First-principles data

compound  space group  case  functional  remark  result
wurtzite-phase Al0.67Sc0.33N(0001) layer between two molybdenum (110) contacts held at the same potential  -  8 cation planes thick, ordered alloy with zigzag chains of the rarer cation, bcc Mo strained to fit the film, abrupt single-domain model, polarized from bottom to top, with one N moved from the film's outermost layer into the electrode at the bottom interface, one per 83 Å², neutral cell  r²SCAN+rVV10  not checked against measurements; includes a change in the film far from the defect; includes a slide or shear of the stack  energy change on moving that nitrogen atom into the electrode 1.60 eV
bare AlN(10-10)  -  etch step CH2F2(g) → CH2 (on 1 N) + 2 F (each on 1 Al), with the surface's Al-N formed, and Al-N parted (CH2F2 breaking its C-F bond), 0.93 nm² cell  HSE06-D3(BJ)//r²SCAN+rVV10  crowded by its periodic images  theoretical electronic gap of the starting thin slab model, counting surface states 3.89 eV; slab valence band maximum (VBM) including surface states, relative to vacuum, before reaction -6.34 eV; LUMO level of the slab before the etch step (E_vac = 0) -2.45 eV; theoretical Eg of the thin slab at the TS, surface states included 2.49 eV; theoretical bandgap of the thin slab with surface states in the adsorbed-product configuration 3.98 eV
hydroxylated (0001) surface of α-quartz SiO2 with 9.7 geminal Si-OH groups per nm²  -  etch step (*O)SiF3 + ClF3(g) → *OClF2 + SiF4(g) (ClF3 breaking the last Si-O back bond; once the site has reacted with 1 HF), supercell cross-section 1.44 nm²  transition-state theory on r²SCAN+rVV10  this method missed its lab check on barriers; a lower path may exist  log10 of the rate of passage through the TS in s⁻¹ per free site from the gas-phase reactant at 1 Torr and 25 °C -12.1; log10 of the rate of passage through the TS in s⁻¹ per free site from the gas-phase reactant at 1 Torr and 250 °C -7.1; log10 of the rate of passage through the TS in s⁻¹ per free site from the gas-phase reactant at 1 Torr and 600 °C -4.3; log10 of the rate constant in s⁻¹ for reaction from the adsorbed state at 25 °C -8.8; log10 of the rate constant in s⁻¹ for reaction from the adsorbed state at 250 °C -0.6; log10 of the rate constant in s⁻¹ for reaction from the adsorbed state at 600 °C 3.8
Si–H bond cleavage in the silicon cluster model Si(SiH3)3-H by OH⁻ in aqueous solution  -  explicit solvation by 2 further H2O, 1 mol dm⁻³ etchant, associative mechanism as an alternative to the lowest route found  ωB97M-V/C-PCM//B3LYP-D4  this method missed its lab check  Gibbs energy of activation at 25 °C taken as the largest increase from the reactants or any preceding minimum 69.8 kJ mol⁻¹
O-site N complexed with added H near the boundary between amorphous Al2O3 and the (001) face of bixbyite In2O3  -  depth into In2O3 (bixbyite) from interface 1: 7.2 Å  TASK  one site in one model; shallow levels aren't counted; the passivant doesn't stay bonded at the defect; a nearby site is lower; a lower state of another sort isn't counted; includes a wider rearrangement of the stack; its depth differs with its charge  energetically favoured defect charge with the Fermi level at the VB edge of bixbyite-type In2O3 5 e
amorphous In-Zn mixed oxide with a molar In-to-Zn ratio of 1:3  -  Zn atom (bonded to 4 O; 2.52 Å from the defect) at an O vacancy (charge +2; the missing O was bonded to 1 In and 3 Zn; nearest metals Zn at 2.4 Å, In at 2.4 Å, Zn at 2.5 Å, Zn at 2.7 Å and Zn at 2.9 Å)  HSE06 on r²SCAN geometries  such values missed their lab check; a learned potential made the glass  zinc-67 quadrupolar coupling C_Q 26.9 MHz
mixed OH- and H-terminated Ge(100)-(2×1), one of each on every dimer, OH all on one side of the dimer row  -  reaction O-H* + ZnEt2 → O-ZnEt* + C2H6 (first ligand exchange), periodic surface cell, 1.28 nm²  transition-state theory on HSE06-D3(BJ)//r²SCAN+rVV10  r2SCAN+rVV10 missed its lab check on barriers  log10 of the rate constant in s⁻¹ from the adsorbed state at 100 °C 2.9; log10 of the rate constant in s⁻¹ from the adsorbed state at 200 °C 4.9; log10 of the rate constant in s⁻¹ from the adsorbed state at 300 °C 6.1; log10 of the rate constant in s⁻¹ from the adsorbed state at 400 °C 7.0
C2H2 surface species on a NiAl(100) slab with aluminum termination  -  -  detailed balance with unit sticking on rev-vdW-DF2  this method missed its lab check on binding energies  log10 of the desorption rate constant in s⁻¹ at 200 °C -15.7; log10 of the desorption rate constant in s⁻¹ at 300 °C -10.0; log10 of the desorption rate constant in s⁻¹ at 400 °C -6.0
the reaction N2O* → NO* + N* on Rh(111) precovered with 1.3 hfac per nm²  -  1.57 nm² cell, hfac: hexafluoroacetylacetonate  rev-vdW-DF2  not checked against measurements  surface reaction energy ΔE, each adsorbate in its own cell -1.94 eV
cobalt (Co)  P63/mmc  free-standing 0.79 nm thick (0001) film, 4 atomic planes, ordered array of 9.6 Cl adatoms per nm² on the upper surface, at 300 K, current flow in the [1-100] direction  r²SCAN on rescaled PBEsol geometries  not checked against measurements; a lower magnetic state may have been missed; the adsorbed atoms are so close that they probably repel and overlap  width-normalized ballistic conductance 10.2 G₀/nm; ballistic conductance normalised to cross-sectional area 0.989 ×10¹⁵ S/m²; area-normalized ballistic conductance relative to bulk 0.961; relative conductivity σ/σ_bulk (constant-τ approximation, same τ for both) 1.04; G↑/(G↑ + G↓) in the ballistic limit (↑ = majority spin) 56 %; G_bal/G_bal,clean along the same crystal direction 0.987
amorphous oxide with a metal composition of In:Ga:Zn = 5:1:3  -  O atom (bonded to 2 In and 2 Zn; 3.18 Å from the defect) at an O vacancy (charge +2; the missing O was bonded to 2 In and 2 Zn; nearest metals Zn at 2.4 Å, In at 2.6 Å, Zn at 2.6 Å, In at 2.7 Å and In at 3.3 Å)  LAK on r²SCAN geometries  such values missed their lab check; a learned potential made the glass; includes a lasting rearrangement of the glass  C_Q(¹⁷O) -2.15 MHz
hydroxylated α-Al2O3(0001), with 15.3 bridging OH per nm²  -  band of the antisymmetric deformation of CH3 bonded to Si (6 modes per cell) at the reacting site before the step O-SiMe3* + AlMe3 → O-AlMe2* + SiMe4 (earlier: SiMe3(NMe2) binds at O-H and loses NMe2 as HNMe2), 1.4 nm² cell  rev-vdW-DF2  such values missed their lab check in r2SCAN+rVV10  intensity-weighted average harmonic wavenumber 1443 cm-1
amorphous oxide with a metal composition of In:Ga:Zn = 3:1:1  -  O atom (bonded to 3 In and 1 Ga; 2.88 Å from the defect) at interstitial H (charge -1; as H on metal; nearest metals Ga at 1.8 Å, In at 1.9 Å, Zn at 3.0 Å, In at 3.4 Å and In at 3.4 Å)  HSE06 on r²SCAN geometries  such values missed their lab check; a learned potential made the glass; usually not the lowest form at this charge  C_Q(¹⁷O) -1.79 MHz
4H-silicon carbide  -  C(i)-S(C) pair, C_h site, net magnetic moment 0 μB when the charge is 0 and 1 μB when it is -1  DD-r²SCAN  it has rearranged away from the named sites; from an extrapolated curve; such values missed their lab check  reorganisation energy λ for q = -1, starting at the q = 0 equilibrium geometry 0.50 eV; electron–phonon coupling strength (Huang–Rhys factor) in charge state -1, from the geometry of charge state 0 8.2
wurtzite-type Al0.67Sc0.33N(0001) capacitor with Ti-terminated TiN(111) electrodes at zero bias  -  N = 8 cation planes, zigzag-chain ordered alloy, rock-salt TiN electrodes strained to the film, abrupt, single domain, W monolayer in place of the first-plane electrode metal at the top interface, polarization pointing toward the bottom interface  TASK on r²SCAN+rVV10 geometries  not checked against measurements; the electrode is strained by up to 5.6%; an electrode reconstructed  through-thickness electric field in the film (positive along P, negative against it) 6.0 MV/cm
niobium carbide (NbC)  Fm-3m  vacancy-mediated Os diffusion, substituting for C, as a complex with a vacant C site  RPBE on r²SCAN geometries  not checked against measurements; the ideal crystal is unstable in this method; activation energies built on it missed their lab check  3D migration barrier 2.09 eV; highest saddle-point energy for solute jumps, relative to the most stable solute–vacancy pair 0.88 eV
zinc blende Zn0.67Mg0.33O with Li on 4.17% of the cation sites and compensating vacancies on 2.08% of the O sites  -  stress-free, one quasi-random Zn30Mg16Li2O47 cell  HSE06 on r²SCAN+rVV10 geometries  not checked against measurements  relative energy (wurtzite phase = 0) 38.8 meV per formula unit
gas-phase conversion of Ta(CH3O)3Cl2 to Ta(CH3O)4Cl via protonolysis by CH3OH with release of HCl  -  -  transition-state theory with Eckart tunneling on ωB97M-V//ωB97X-D3(BJ)  this method missed its lab check on rates; overstated, as the saddle lies below the reactants  log10 of the reaction efficiency k/k_coll at 100 °C in the high-pressure limit -4.7; log10 of the reaction efficiency k/k_coll at 200 °C in the high-pressure limit -4.8; log10 of the reaction efficiency k/k_coll at 300 °C in the high-pressure limit -4.9; log10 of the reaction efficiency k/k_coll at 400 °C in the high-pressure limit -5.0
GaN(0001) surface with 3/4 of the topmost Ga atoms terminated by OH and the remaining 1/4 by H2O  -  O atom (in C5HF6O2, which has no bond to the surface; bonded to C; accepting 2 H bonds from O; one of 2 alike) of reacted hexafluoroacetylacetone (enol) (split into C5HF6O2 (with no bond to the surface) and H (on O)), surface coverage 0.95 nm⁻²  r²SCAN on r²SCAN+rVV10 geometries  the slab has an unscreened polarization field; the surface is metastable, as it has a lower form; other products may be lower  Q_Bader of O (ground state) -1.18 e; Bader charge of O with the core hole (hole charge included) -0.72 e; Bader electron gain ΔN of the adsorbate in response to core ionization (overestimates the transferred charge) 0.11; CLS_max − CLS_min for O 1s over like atoms (initial state) 0.14 eV
β-Si3N4(0001) with 6.0 F and 6.0 NH per nm²  -  band of the N-H stretch of weakly hydrogen-bonded NH bonded to two Si (9 modes per cell), supercell cross-section 1.5 nm²  PBEsol  not checked against measurements; rough, from few k-points  integrated IR absorption intensity per cell, summed over both in-plane polarisations 240 km/mol
gaseous As(NEtMe)2(OH)  -  name: bis(ethylmethylamino)(hydroxy)arsine  r²SCAN-D4//ωB97X-D3(BJ)  not checked against measurements; the ion is at best metastable  adiabatic electron affinity (AEA) -0.44 eV; E(neutral) − E(anion) at the anion's equilibrium geometry 1.07 eV
glassy Ta3N5  -  reaction Ta-N + H2 → Ta-H + H-N of one molecule with one Ta-N bond, at one representative 2.01 Å Ta–N bond, attacked Ta coordinated by 6 N, leaving N by 4 Ta at 87°, 94° and 152° to that bond  r²SCAN+rVV10  this method missed its lab check on reaction energies; a learned potential made the glass; other bonds change too; the search is unsure in glasses with a metal; the attacked bond doesn't fully break  G(products) − G(reactants) at 25 °C with each gas at 1 bar 1.71 eV; G(products) − G(reactants) at 400 °C with each gas at 1 bar 2.23 eV; G(products) − G(reactants) at 900 °C with each gas at 1 bar 2.94 eV
amorphous In-Zn mixed oxide with a molar In-to-Zn ratio of 1:1  -  O atom (bonded to 3 In and 1 Zn at 1.93 to 2.29 Å), pristine structure from quench run 7  HSE06 on r²SCAN geometries  such values missed their lab check; a learned potential made the glass  C_Q(¹⁷O) 2.36 MHz
amorphous Ga-Zn mixed oxide with a molar Ga-to-Zn ratio of 1:5  -  Zn atom (neighbours O at 1.87, 1.91, 1.95 and 2.31 Å; nearest metal Zn at 2.59 Å; 4.52 Å from the defect) at an O vacancy holding one H (charge 0; as H on metal; the missing O was bonded to 5 Zn; nearest metals Zn at 2.0 Å, Zn at 2.2 Å, Zn at 2.2 Å, Zn at 2.4 Å and Zn at 2.5 Å)  r2SCAN  a learned potential made the glass; it may ionize in a larger cell; this form is never the stable one in HSE06  s-orbital spin population in the atom's PAW sphere 0.005 electrons; atomic p spin population (PAW sphere) 0.003 electrons; net spin of d character in the atom's projector augmented-wave sphere 0.002 electrons
cubic diamond (carbon)  -  Ni(C), charge -2, spin 1, about C3v symmetry, nucleus: C with 4 C at 1.48 to 1.55 Å, 2.63 Å from the atom with the most spin, mean of 3 alike  r²SCAN on HSE06 geometries  in a test radical the isotropic part was over 25% off the all-electron value  ¹³C Fermi contact term a -6.46 MHz; axial component b of the carbon-13 hyperfine tensor (A∥ = a + 2b) 0.68 MHz
ferroelectric lithium niobate  -  Ag(Nb)  r²SCAN with HSE06 band edges  less sure for a partly filled d or f shell; a charge may not be stable; the host's gap is unsure  (0/-) CTL above the VBM 1.86 eV; (0/-) CTL below the CBM 3.17 eV; (-/2-) CTL above the VBM 2.07 eV; (-/2-) CTL below the CBM 2.96 eV
interstitial O near the interface of amorphous HfO2 on amorphous InGaZn4O7  -  0.1 Å into the amorphous InGaZn4O7 from interface 2, bonded to 2 O at charge +2, bonded to 1 Ga + 1 Hf + 1 Zn at charge -2  HSE06  one site in one model; the glass itself may hold the carrier; this method missed its lab check  thermodynamic transition level ε(+2/+1) relative to the valence band maximum of amorphous InGaZn4O7 0.40 eV; CTL (+2/+1) depth below the a-InGaZn4O7 CBM 2.07 eV; thermodynamic transition level ε(+2/+1) relative to the valence band maximum of amorphous HfO2 0.42 eV; CTL (+2/+1) depth below the a-HfO2 CBM 5.14 eV; thermodynamic transition level ε(+1/0) relative to the valence band maximum of amorphous InGaZn4O7 1.72 eV; CTL (+1/0) depth below the a-InGaZn4O7 CBM 0.75 eV
indium phosphide (InP)  -  H(i)-P(In) pair, charge +1, atom: P with 3 P at 2.26 Å, part of the defect  HSE06 ΔSCF on r²SCAN geometries  such values missed their lab check, which had only other elements; one k-point can split like atoms by about 0.3 eV  P 2p core-level shift (CLS) referenced to the ideal bulk crystal 2.12 eV
α-quartz GeO2  P3121  N on O's site, net spin 1 μB at charge 0 and 0 μB at charge -1  HISS  -  offset ΔQ of the potential energy curve minima for charge states 0 and -1 2.63 amu^½ Å; largest atom displacement on changing charge state, 0/-1 0.17 Å
GaP (F-43m) with O on 6.25% of the P sites (1.5×10²¹ cm⁻³)  -  periodic array of neutral dopants, at the undoped r2SCAN lattice, no spin-orbit coupling  TASK on r²SCAN geometries  not checked against measurements; one dopant per cell can't show mixed charge states  number of free charge carriers in the host bands per impurity atom 0.00
m-hafnium oxide  -  V(O)-Al(Hf) pair, at the O site with 3 Hf neighbors (average distance 2.08 Å), spin moment 1 μB in the +2 charge state and 0 μB in the +1 charge state, with the +1 charge state in a metastable structure  r2SCAN  one charge would lose its carrier to a band  offset ΔQ of the potential energy curve minima for charge states +2 and +1 4.27 amu^½ Å; largest atom displacement on changing charge state, +2/+1 0.40 Å
gas-phase protolysis MoCp2Cl2 + HCl → MoCpCl3 + CpH  -  -  ωB97M-V//ωB97X-D3(BJ)  -  Eckart tunneling correction factor at 100 °C for the highest transition state on the triplet path 1; Eckart tunneling correction factor at 200 °C for the highest transition state on the triplet path 1; Eckart tunneling correction factor at 300 °C for the highest transition state on the triplet path 1; Eckart tunneling correction factor at 400 °C for the highest transition state on the triplet path 1